Calculated properties

The reaction Ru(tmm)(CO)3 → C7H5O3Ru* + H* (by C-H scission; Ru(tmm)(CO)3 = tricarbonyl(trimethylenemethane)ruthenium) on Cu(111) (clean surface) (0.88 nm² periodic slab model) was studied in rev-vdW-DF2//r2SCAN+rVV10 (remark: r2SCAN+rVV10 missed its lab check on barriers), where its E$_{TS}$ relative to the separated reactants equals 0.58 eV and its highest barrier measured from an on-path minimum equals 1.11 eV.
Within transition-state theory on ωB97M-V//r2SCAN+rVV10, methoxo(methyl)bis(methylcyclopentadienyl)hafnium adsorbed on Si(100)-(2×1):NH$_{2}$,H (one pair per dimer, NH$_{2}$ confined to one side of the dimer row) (1.18 nm² periodic slab model) (remark: not checked against measurements; crowded by its periodic images) is found to have an Arrhenius activation energy of molecular desorption at 250 °C of 0.81 eV, a log10 k$_{des}$ (k$_{des}$ in s⁻¹) for desorption of the intact molecule at 150 °C of 9.7, a log10 k$_{des}$ (k$_{des}$ in s⁻¹) for desorption of the intact molecule at 250 °C of 11.6 and a log10 k$_{des}$ (k$_{des}$ in s⁻¹) for desorption of the intact molecule at 350 °C of 12.9.
Within r2SCAN+rVV10, the reaction Ru(tmm)(CO)3 → Ru(tmm)(CO)2* + CO* (Ru(tmm)(CO)3 = tricarbonyl(trimethylenemethane)ruthenium) at a full inhibitor layer of p-toluidine (bound by toluidine → C7H8N* + ½ H2; 1.9 per nm²), less one molecule per cell, on bare Ru(0001) (1.57 nm² cell) (remark: not checked against measurements) is found to have an energy change of reaction from isolated reactants to adsorbed products of -4.04 eV.
Within transition-state theory on optB88-vdW//r2SCAN+rVV10, the reaction Ru(dmbd)(CO)2* + H2 → Ru(dmbd)(CO)2(H2) (which leaves the surface) on amorphous MoO3 with 4.1 OH per nm² (a model of molybdenum's native oxide), carrying the product of Ru(dmbd)(CO)3 → Ru(dmbd)(CO)2* + CO (A = 1.46 nm², P = 10 Pa) (remark: not checked against measurements; a lower path may exist; a spin crossing wasn't calculated; no saddle was found; one patch of a glass that a learned potential made; the precursor's own reaction is doubtful) is found to have a log10 of the reaction probability at 250 °C of -12.9.
Within transition-state theory on ωB97M-V//r2SCAN+rVV10, the reaction O-[C3H9Si]* + MoO2(acac)2 → O-MoO(acac)2(O[C3H9Si])* (MoO2(acac)2 = bis(acetylacetonato)dioxomolybdenum) at a full inhibitor layer of (dimethylamino)trimethylsilane (bound by SiMe3(NMe2) + H* → SiC3H9* + C2H7N; 2.7 per nm²), less one molecule per cell, on amorphous Al2O3 with 7.2 OH per nm² (1.11 nm² cell, gas at 10 Pa) (remark: not checked against measurements; an unconfirmed saddle; crowded by its periodic images; one patch of a glass that a learned potential made; the slab has a lower form; with estimated vibrations) is found to have a log10 of the net rate per site in s⁻¹ at 150 °C, ignoring competing reactions of -17.9, a log10 of the net rate per site in s⁻¹ at 250 °C, ignoring competing reactions of -13.5 and a log10 of the net rate per site in s⁻¹ at 350 °C, ignoring competing reactions of -11.9.
The reaction C4H9S* + H2O → BuSH + OH* at a full inhibitor layer of butanethiol (bound by BuSH → C4H9S* + ½ H2; 6.1 per nm²) on W(110) (clean surface) (1.48 nm² periodic slab model) was studied in optB88-vdW//r2SCAN+rVV10 (remark: r2SCAN+rVV10 missed its lab check on layers' densities and losses; includes a rearrangement of the surface), where its barrier height measured from the adsorbed state equals 0.41 eV.
Within r2SCAN+rVV10, the reaction HfCl4 → HfCl3* + Cl* at a full inhibitor layer of butyl(dimethylamino)dimethylsilane (bound by SiMe2(nBu)(NMe2) + H* → SiC6H15* + C2H7N; 2.5 per nm²), less one molecule per cell, on amorphous HfO$_{2}$ with 6.7 OH/nm² (1.19 nm² periodic slab model) (remark: not checked against measurements; an unconfirmed saddle; one patch of a glass that a learned potential made) is found to have an E$_{TS}$ relative to the separated reactants of -0.25 eV, a barrier height measured from the adsorbed state of 1.40 eV and a shift of the transition-state energy by the inhibitor, inhibited less uninhibited surface, each at its best site of 2.02 eV.
Within r2SCAN+rVV10, the reaction [C4H9S]* + Ru(tmm)(CO)3 → [C4H9S]Ru(tmm)(CO)2* + CO (Ru(tmm)(CO)3 = tricarbonyl(trimethylenemethane)ruthenium) at a full inhibitor layer of butanethiol (bound by BuSH + OH* → C4H9S* + H2O; 5.7 per nm²) on native oxide of Co metal (wurtzite CoO(0001) model, 5.7 bridging OH groups per nm²) (1.40 nm² periodic slab model) (remark: not checked against measurements; from a constrained structure, not a true saddle) is found to have an E$_{TS}$ relative to the separated reactants of 5.92 eV and a barrier height measured from the adsorbed state of 6.30 eV.